Computed values

At the PET-OMat-S (machine-learned potential) level, CaYAl8 (Cmmm, no. 65) shows a bulk modulus of 62 GPa.